Task: estimate the PET-OMAD-S (machine-learned potential) result for Hg3Zn3Se4Te2 (P3m1) (remark: without LO-TO splitting).
Answer: maximum zone-center phonon frequency (no LO-TO splitting) 224 1/cm

Q: What does DFT (LDA) give for CuPt-ordered GaP<sub>0.5</sub>As<sub>0.5</sub> (at 2 GPa) (remark: without LO-TO splitting)?
A: The maximum zone-center phonon frequency (no LO-TO splitting) is 372 1/cm.

Task: estimate the Tersoff (force field) result for ordered Ge<sub>0.75</sub>Si<sub>0.25</sub> (P2<sub>1</sub>/m, #11) ((001) plane strained biaxially by -1%) (remark: without LO-TO splitting).
Answer: maximum zone-center phonon frequency (no LO-TO splitting) 505 1/cm

Q: What does PET-OMAD-S+D3(BJ) (machine-learned potential) give for AlGa<sub>7</sub>As<sub>2</sub>Sb<sub>6</sub> (Pm, #6) (remark: without LO-TO splitting)?
A: The maximum zone-center phonon frequency (no LO-TO splitting) is 353 1/cm.

Task: estimate the DFT-PBEsol result for Ta<sub>5</sub>Hf<sub>3</sub>N<sub>8</sub> (Amm2, #38) (remark: without LO-TO splitting).
Answer: maximum zone-center phonon frequency (no LO-TO splitting) 668 1/cm

Q: What does PET-OMat-S (machine-learned potential) give for LaZn3Al (I4mm) (remark: without LO-TO splitting)?
A: The maximum zone-center phonon frequency (no LO-TO splitting) is 286 1/cm.

Q: What does MACE-MPA-0 (machine-learned potential) give for Ga<sub>2</sub>Mn<sub>5</sub>C<sub>3</sub> (R-3m, #166) (remark: without LO-TO splitting)?
A: The maximum zone-center phonon frequency (no LO-TO splitting) is 530 1/cm.

Task: estimate the DFT-PBEsol result for Fe<sub>9</sub>CrV<sub>2</sub> (P4/mmm, #123) (remark: doubtful: it relaxed to a cell whose proportions differ from the given one's by over 8%; without LO-TO splitting).
Answer: maximum zone-center phonon frequency (no LO-TO splitting) 324 1/cm

Q: What does EAM (force field) give for NiPtCu3 (Imm2) (remark: without LO-TO splitting)?
A: The maximum zone-center phonon frequency (no LO-TO splitting) is 276 1/cm.

Task: estimate the DFT-r2SCAN result for PbCoMg (P4/nmm, #129) (remark: without LO-TO splitting).
Answer: maximum zone-center phonon frequency (no LO-TO splitting) 262 1/cm

Q: What does DFT-r2SCAN give for SnPbPt<sub>2</sub> (Fdd2, #43) (remark: without LO-TO splitting)?
A: The maximum zone-center phonon frequency (no LO-TO splitting) is 189 1/cm.

Q: What does r²SCAN+D3(BJ) give for H<sub>5</sub>PCl<sub>2</sub> (Imm2, #44) (remark: without LO-TO splitting)?
A: The maximum zone-center phonon frequency (no LO-TO splitting) is 2398 1/cm.

Q: What does DFT-r2SCAN give for YAgCuIn (F-43m) (remark: without LO-TO splitting)?
A: The maximum zone-center phonon frequency (no LO-TO splitting) is 173 1/cm.

Q: What does DFT-PBEsol give for Ti<sub>6</sub>Ge<sub>2</sub>Pt (P-62m, #189) (remark: without LO-TO splitting)?
A: The maximum zone-center phonon frequency (no LO-TO splitting) is 304 1/cm.

Q: What does DFT-PBEsol give for BaSbAsO<sub>6</sub> (P312, #149) (remark: without LO-TO splitting)?
A: The maximum zone-center phonon frequency (no LO-TO splitting) is 677 1/cm.

Q: What does DFT-r2SCAN give for BaSr2CdTe4 (P2/m) (remark: without LO-TO splitting)?
A: The maximum zone-center phonon frequency (no LO-TO splitting) is 150 1/cm.